First-principles data

Q: What does transition-state theory on rev-vdW-DF2//r2SCAN+rVV10 give for the reaction Hf(NEtMe)4 → Hf(NEtMe)3* + NEtMe* (Hf(NEtMe)4 = tetrakis(ethylmethylamido)hafnium) on amorphous Al2O3 with 7.2 F per nm² (2.22 nm² cell, gas at 10 Pa) (remark: this method missed its lab check on sticking probabilities; includes a rearrangement of the surface; one patch of a glass that a learned potential made; the slab has a lower form)?
A: The activation energy of the reaction from the adsorbed state, from the local Arrhenius slope at 250 °C is 0.82 eV and the log10[k(250 °C)/s⁻¹] for the adsorbed precursor state reacting is 4.7.

Q: What does transition-state theory on HSE06-D3(BJ)//r2SCAN+rVV10 give for the reaction O-[C3H9Si]* + SiH(NMe2)3 → O-SiH(NMe2)2* + [C3H9Si]NMe2 (SiH(NMe2)3 = tris(dimethylamino)silane) at a full inhibitor layer of (dimethylamino)trimethylsilane (bound by SiMe3(NMe2) + H* → SiC3H9* + C2H7N; 0.7 per nm²) on methylated a-SiO₂ representing SiOCH, with surface densities of 2.8 nm⁻² for Si-CH₃ and 1.4 nm⁻² for OH (1.45 nm² cell, gas at 10 Pa) (remark: not checked against measurements; from a constrained structure, not a true saddle; one patch of a glass that a learned potential made; the slab may have a lower form; with estimated vibrations)?
A: The activation energy of the reaction from the adsorbed state, from the local Arrhenius slope at 250 °C is 2.07 eV, the log10[k(250 °C)/s⁻¹] for the adsorbed precursor state reacting is -8.9, the log10 of the back-reaction rate constant in s⁻¹ at 250 °C is -3.2 and the log10 of the probability of reaction per gas-surface collision at 250 °C is -20.2.